Simulation summary

* gaseous Ir(CO)2(NO), name: dicarbonyl(nitrosyl)iridium: binary-encounter-Bethe (BEB) theory on Hartree-Fock orbitals with an ωB97M-V threshold (remark: not checked against measurements; Hartree-Fock's electronic state may differ from DFT's) total electron ionization cross section at 10 eV 0.140 Å², total electron ionization cross section at 12 eV 0.763 Å², total electron ionization cross section at 15 eV 2.05 Å², total electron ionization cross section at 20 eV 4.01 Å², total electron ionization cross section at 30 eV 7.97 Å², total electron ionization cross section at 50 eV 11.7 Å²
* defect complex of Al_Ga and H near the interface of amorphous SiO$_{2}$ on amorphous InGaZnO$_{4}$, 0.3 angstroms inside the InGaZnO$_{4}$ (amorphous) from interface 1: r2SCAN meta-GGA (remark: one site in one model; not checked against measurements) reaction energy of passivation with H$_{2}$ as the atomic reservoir, E$_{F}$ at midgap of amorphous InGaZnO$_{4}$ (negative if exothermic) -1.62 eV
* Hf(OH)$_{4}$(H$_{2}$O)$_{2}$(aq) + H⁺ + H$_{2}$PO$_{2}$⁻ = Hf(H$_{2}$PO$_{2}$)(OH)$_{3}$(H$_{2}$O)$_{2}$(aq) + H$_{2}$O, ligand, in any protonation state: hypophosphite: DLPNO-CCSD(T)/CBS//B3LYP-D4 plus ωB97M-V/SMD solvation with no outer waters and a literature proton hydration energy (remark: not checked against measurements, and ωB97M-V/SMD's mean absolute error on binding constants is 8.1 log units) decimal logarithm of the equilibrium constant K at 25 °C 13.7
* bare Mo(110) surface, reaction MoOF4 → MoOF3* + F* at a full inhibitor layer of bis(dimethylamino)dimethylsilane (bound by SiMe2(NMe2)2 → SiC6H17N2* + ½ H2; 2.0 per nm²), less one molecule per cell,, in-plane cell area 1.54 nm²: rev-vdW-DF2//r2SCAN+rVV10 (remark: not checked against measurements) transition-state energy relative to the separated reactants -3.81 eV, activation barrier from the adsorbed state 0.07 eV, energy of the adsorbed products relative to the separated reactants -4.15 eV
* AgBiCa (P6$_{3}$/mmc), after r2SCAN structural relaxation: HSE06 hybrid DFT (remark: without dispersion, so weakly bound layers or chains may lie too far apart; its Fermi surface is small, so slight doping could change this greatly) Sharvin conductance per unit area through the (0001) plane 0.00247 ×10¹⁵ S/m², Sharvin conductance per unit area through the (10$\bar{1}$0) plane 0.00488 ×10¹⁵ S/m², Sharvin conductance per unit area through the (11$\bar{2}$0) plane 0.00496 ×10¹⁵ S/m², Sharvin conductance per unit area through the (10$\bar{1}$1) plane 0.00450 ×10¹⁵ S/m²
* w-aluminum nitride, N$_\text{Al}$, charge +2, atom: N with 4 N at 1.57 to 1.58 Å, part of the defect: r2SCAN ΔSCF (remark: such values missed their lab check) N 1s core-level binding energy shift from the defect-free crystal 8.59 eV, initial-state N 1s binding-energy shift with respect to the pristine crystal 9.42 eV, core-hole screening component of the nitrogen 1s XPS chemical shift vs. the defect-free crystal -0.83 eV
* amorphous In$_{2}$O$_{3}$, O atom (bonded to 4 In; 2.66 Å from the defect) at an O vacancy (charge +2; the missing O was bonded to 4 In; nearest metals In at 2.3 Å, In at 2.5 Å, In at 2.5 Å, In at 2.6 Å and In at 3.1 Å): LAK on r2SCAN geometries (remark: such values missed their lab check; a learned potential made the glass) ¹⁷O NMR quadrupolar coupling parameter C_Q -3.12 MHz
* Si-terminated C49-TiSi$_{2}$(021) slab (cell edges a < c < b) with adsorbed SiBr$_{3}$Cl: optB88-vdW//rev-vdW-DF2 (remark: the same calculation in rev-vdW-DF2 missed its lab check on binding energies) harmonic free energy of adsorption at 10 Pa and 200 °C 0.76 eV, harmonic free energy of adsorption at 10 Pa and 300 °C 1.02 eV, harmonic free energy of adsorption at 10 Pa and 400 °C 1.27 eV
* pristine Cu(111), surface Cu atom (bonded to 9 Cu, and to Cl and Mo of the adsorbate; 0.1 Å above the adsorbate-free surface's top heavy atom; one of 2 alike) beside intact adsorbed MoCl5, surface coverage 1.14 nm⁻²: r2SCAN ΔSCF on r2SCAN+rVV10 geometries (remark: its lab check passed, but had no case like this) initial-state component of the Cu 2p3/2 binding energy shift with respect to the substrate line -0.07 eV
* monoclinic hafnium oxide, B$_\text{Hf}$, charge +1, spin 1, about C1 symmetry, nucleus: O with 3 Hf at 2.11 to 2.24 Å and 1 O at 2.19 Å, 3.84 Å from the atom with the most spin: HSE06 hybrid DFT (remark: a lower, rearranged state exists) principal component of A(¹⁷O) with the smallest absolute value 32.7 MHz, intermediate-magnitude principal value of the ¹⁷O hyperfine tensor 33.1 MHz, principal component of A(¹⁷O) with the largest absolute value -123 MHz, core-polarization contribution to the ¹⁷O isotropic hyperfine coupling constant 44.9 MHz
* α-alumina (R$\bar{3}$c), V$_\text{O}$–C$_\text{Al}$ complex, charge +3, C1 symmetry, local vibrational mode: the 3rd highest of 3, mostly of atoms other than the defect's C: r2SCAN meta-GGA mode kinetic energy fraction on O at 1.30 Å from the defect's C 0.34, KE(O)/KE(mode) for O at 1.29 Å from defect C (higher ratio of 2 such atoms) 0.33, kinetic energy distribution (KED) fraction for the more weakly contributing of 2 O atoms located 1.29 Å from the defect C 0.32
* gaseous PtOBr2⁻, doublet, anion of: dibromooxoplatinum: ωB97M-V//ωB97X-D3(BJ) E$_{el}$(quartet) − E$_{el}$(doublet) 0.17 eV
* amorphous oxide with a metal composition of In:Ga:Zn = 1:3:2, Zn atom (neighbours O at 1.98, 1.99 and 2.13 Å; H at 1.63 Å; nearest metal Ga at 2.97 Å; 1.63 Å from the defect) at interstitial H (charge -1; as H on metal; nearest metals Zn at 1.6 Å, Ga at 1.8 Å, Zn at 2.8 Å, Zn at 2.9 Å and Ga at 2.9 Å): r2SCAN meta-GGA (remark: such values missed their lab check; a learned potential made the glass; usually not the lowest form at this charge) ⁶⁷Zn NMR quadrupolar coupling parameter C_Q 21.8 MHz, quadrupole asymmetry parameter η 0.27
* B at the Σ7(321)[$\bar{1}$11] symmetric tilt GB in bcc W, interstitial solute, N/A = 1.06 nm⁻²: r2SCAN meta-GGA closest B-W approach 2.17 Å, boron solute charge by Bader partitioning -1.08 e, normal expansion relative to the clean grain boundary 0.05 Å
* gas-phase dissociation PHMe → PMe + H: PBE0-D3(BJ)//ωB97X-D3(BJ) (remark: not checked against measurements) bond dissociation energy D_0 3.11 eV
* reaction Ta((CH3)3CN)(CH3NCH2)(N(CH3)2)2* → Ta((CH3)3CN)(N(CH3)2)2* + CH3NCH2* on Si-terminated TaSi2(10-12): harmonic transition-state theory on optB88-vdW//rev-vdW-DF2 (remark: the same calculation in rev-vdW-DF2 missed its lab check on barriers) log10(k$_{1}$/s⁻¹), forward step, T = 200 °C 4.1, log10(k$_{1}$/s⁻¹), forward step, T = 300 °C 5.6, log10(k$_{1}$/s⁻¹), forward step, T = 400 °C 6.7, log10 of the reverse rate constant in s⁻¹ at 300 °C, per site at unit coverages -3.1
* SiOCH model surface of methylated a-SiO$_{2}$ (2.8 Si-CH$_{3}$/nm², 1.4 OH/nm²), reaction O-[C4H12NSi]* + Ru(dmpd)2 → O-Ru(dmpd)* + [C4H12NSi]dmpd (Ru(dmpd)2 = bis(2,4-dimethylpentadienyl)ruthenium) at a full inhibitor layer of bis(dimethylamino)dimethylsilane (bound by SiMe2(NMe2)2 + H* → SiC4H12N* + C2H7N; 0.7 per nm²), 1.45 nm² slab cell, gas phase at 10 Pa: transition-state theory on HSE06-D3(BJ)//r2SCAN+rVV10 (remark: not checked against measurements; from a constrained structure, not a true saddle; one patch of a glass that a learned potential made; the slab may have a lower form; with estimated vibrations) base-10 logarithm of the unimolecular rate constant from the adsorbed state in s⁻¹ at 250 °C -34.9
* one Cd atom on free-standing graphene with a six-atom hole (one ring) whose 6 rim atoms each carry one H: rev-vdW-DF2 on r2SCAN+rVV10 geometries (remark: not checked against measurements) through-sheet diffusion barrier from where the atom lands 2.56 eV
* amorphous Si$_{3}$N$_{4}$ with 4.3 NH$_{2}$ and 4.3 NH per 100 Å² of surface, reaction [C6H4N3]* + Mo(CO)6 → [C6H4N3]Mo(CO)5* + CO at a full inhibitor layer of benzotriazole (bound by benzotriazole + NH2* → C6H4N3* + NH3; 3.4 per nm²), less one molecule per cell,, in-plane cell area 1.16 nm²: optB88-vdW//r2SCAN+rVV10 (remark: not checked against measurements; its edge-sharing tetrahedra may be unusually reactive; one patch of a glass that a learned potential made; the separated products may be too high; the slab has a lower form) ΔE, separated reactants → separated products 0.32 eV
* coincidence interface of Si-terminated CoSi2(111) with N-terminated wurtzite AlN(000-1), lattices matched 9:13 by surface cells, in-plane rotation 13.9°, AlN lattice strained to fit by 0.7% and 0.7%: RPBE (remark: the same calculation in r2SCAN missed its lab check; an idealized interface) W$_{sep}$ for adhesive failure, both faces keeping their interfacial atoms 2.67 J m⁻²
* the gas-phase reaction BMe2(NHMe) → BHMe2 + HN=CH2: ωB97M-V//PBE0-D3(BJ) (remark: not checked against measurements) ΔH$_{rxn}$ at 298 K 245.2 kJ/mol, Gibbs free energy of reaction at 298 K and 1 bar 195 kJ/mol, Gibbs free energy of reaction at 500 K and 1 bar 160 kJ/mol, Gibbs free energy of reaction at 700 K and 1 bar 126 kJ/mol
* gas-phase reaction TiCl3(SMe) → TiCl3 + SMe: PBE0-D3(BJ) (remark: not checked against measurements) bond-breaking enthalpy at 298 K 252.3 kJ/mol, entropy change of the reaction at 298 K and 1 bar 143 J/(mol K)
* MoBr$_{4}$* dissociation to MoBr$_{3}$* and Br* on Mo/Si-terminated t-MoSi$_{2}$(110): harmonic transition-state theory on rev-vdW-DF2 (remark: this method missed its lab check on barriers) log10(k$_{1}$/s⁻¹), forward step, T = 200 °C 7.3, log10(k$_{1}$/s⁻¹), forward step, T = 300 °C 8.3, log10(k$_{1}$/s⁻¹), forward step, T = 400 °C 9.0, log10 of the reverse rate constant in s⁻¹ at 300 °C, per site at unit coverages 10.8, log10 of the reaction probability per gas-surface collision at 300 °C 0.0
* zinc-blende aluminum arsenide (F$\bar{4}$3m), K$_\text{Al}$: DD-RSH-CAM (remark: not converged with the cell's size) ε(0/−1) − E$_{v}$ 0.98 eV, E$_{c}$ − ε(0/−1) 1.26 eV, ε(−1/−2) − E$_{v}$ 1.67 eV, E$_{c}$ − ε(−1/−2) 0.56 eV